Crystal; System; Method; Remark; Result
InGaZnO4 in the amorphous phase; "O atom (bonded to 1 Ga and 3 Zn; to 1 Ga and 2 Zn without the defect; 2.62 Å from the defect) at an O vacancy with one H 4.1 Å away (charge -1; as H on metal; the missing O was bonded to 2 Ga and 1 Zn; the metals nearest to the vacant site are In at 2.0 Å, In at 2.1 Å, In at 2.4 Å, Ga at 2.8 Å and Ga at 3.5 Å)"; HSE06 on r2SCAN geometries; "such values missed their lab check; a learned potential made the glass; it may ionize in a larger cell; metals trap two of the electrons, and in HSE06 such forms are almost never as stable as charge +1; the sign means little, as η is near 1"; quadrupole coupling C_Q of ¹⁷O -2.52 MHz
amorphous oxide with a metal composition of In:Ga:Zn = 5:1:6; "Zn atom (with a share of the trapped electrons; neighbours O at 1.93, 2.02 and 2.14 Å; nearest metal Zn at 2.36 Å; 4.3 Å from the defect) at interstitial H (charge -1; as a hydroxyl; nearest metals Zn at 2.3 Å, In at 2.5 Å, Ga at 2.8 Å, In at 3.0 Å and Zn at 3.2 Å)"; r²SCAN; "such values missed their lab check; a learned potential made the glass; it may ionize in a larger cell; metals trap two of the electrons, and in HSE06 such forms are almost never as stable as charge +1; includes a lasting rearrangement of the glass"; "quadrupole coupling C_Q of ⁶⁷Zn -19.9 MHz; field-gradient asymmetry η 0.88"